Computed values

MoO3-II (P21/m), Ag substituting for Mo, 1 in 8 by DFT (LDA) (remark: doubtful: it includes the strain energy of another functional's geometry) → substitution energy 13.08 eV
AlB2-type molybdenum diboride, Zn replacing Mo, 1 in 8 by r²SCAN+SOC → substitution energy 1.57 eV
Cd$_{5}$MgSeTe$_{5}$ (Pm), Br replacing Se, 1 in 4 by DFT-r2SCAN → substitution energy 0.84 eV
CuPt$_{2}$Y (I4/mmm), Ta replacing Y, 1 in 8 by PET-OMat-S (machine-learned potential) → substitution energy 0.76 eV
ScGaAlN3 (Cmc21), Mg substituting for Sc, 1 in 4 by PET-OMat-S+D3(BJ) (machine-learned potential) → substitution energy 2.94 eV
Sr5RhAg2 (P-1), Au substituting for Rh, 1 in 4 by DFT-r2SCAN → substitution energy -1.29 eV
MgRu$_{2}$Sc$_{3}$ (P4/mmm), Ni replacing Ru, 1 in 8 by TM (remark: doubtful: it includes the strain energy of another functional's geometry) → substitution energy 0.20 eV
Br$_{2}$TaTe$_{2}$ (C2/m), Sb replacing Te (4-fold site), 1 in 16 by r²SCAN+rVV10 → substitution energy 0.56 eV
Zn2Si2As3Sb (C2), Ge substituting for Sb, 1 in 4 by PET-OMat-S (machine-learned potential) → substitution energy 0.31 eV
CoInMn$_{2}$ (F$\bar{4}$3m), Ni replacing Co, 1 in 8 by N12 (remark: doubtful: it includes the strain energy of another functional's geometry) → substitution energy -0.24 eV
TiCoPtAl (I-4m2), Nb substituting for Ti, 1 in 8 by DFT-HSE06 → substitution energy 1.50 eV
Ba$_{3}$O$_{9}$ScSn$_{2}$ (P$\bar{3}$m1), Ti replacing Sn, 1 in 6 by DFT-HSE06 (remark: doubtful: the cells may be in different spin or electronic states, so their differences needn't come from the stated change) → substitution energy -6.05 eV
magnesium orthovanadate (R$\bar{3}$m), S replacing O (3-fold site), 1 in 32 by DFT (LDA) (remark: doubtful: it includes the strain energy of another functional's geometry) → substitution energy 3.67 eV
TiPdSi (Pnma), Mg substituting for Ti, 1 in 8 by DFT-r2SCAN → substitution energy 1.34 eV
Al$_{8}$Mn$_{4}$Sc (C2/m), Zn replacing Al (12-fold site), 1 in 16 by r²SCAN+SOC → substitution energy 0.70 eV
ilmenite-type magnesium metagermanate (R$\bar{3}$), Mo replacing Mg, 1 in 8 by DFT-PBEsol → substitution energy 6.03 eV